r²SCAN run on SbSiTe3 in R-3 (remark: the doped crystal may be unstable) finished: electron-phonon coupling λ with 0.05 electrons per atom in r2SCAN = 1.44, logarithmic mean energy of the phonons that couple with 0.05 electrons per atom in r2SCAN = 6.7 meV, superconducting temperature by anisotropic theory with 0.05 electrons per atom in r2SCAN = 9.1 K, superconducting temperature with 0.05 electrons per atom in r2SCAN = 9.2 K
r²SCAN run on MoTe2 in P63/mmc finished: electron-phonon coupling λ with 0.05 electrons per atom in r2SCAN = 0.42, logarithmic mean energy of the phonons that couple with 0.05 electrons per atom in r2SCAN = 11.1 meV, superconducting temperature by anisotropic theory with 0.05 electrons per atom in r2SCAN = 0.9 K, superconducting temperature with 0.05 electrons per atom in r2SCAN = 0.6 K; vs observed: MoTe2 (1T', low-temperature non-centrosymmetric phase, Pmn21): superconducting temperature 0.1 K
r²SCAN run on Bi2 O6 Sr1 in No. 162 finished: electron-phonon coupling λ with 0.05 electrons per atom in r2SCAN = 0.607, logarithmic mean energy of the phonons that couple with 0.05 electrons per atom in r2SCAN = 22.3 meV, superconducting temperature by anisotropic theory with 0.05 electrons per atom in r2SCAN = 7.1 K, superconducting temperature with 0.05 electrons per atom in r2SCAN = 5.4 K
r²SCAN run on Bi1 Ca1 Li1 in No. 62 finished: electron-phonon coupling λ with 0.05 electrons per atom in r2SCAN = 0.15, logarithmic mean energy of the phonons that couple with 0.05 electrons per atom in r2SCAN = 14.7 meV, superconducting temperature by anisotropic theory with 0.05 electrons per atom in r2SCAN = 0.0 K, superconducting temperature with 0.05 electrons per atom in r2SCAN = 0.0 K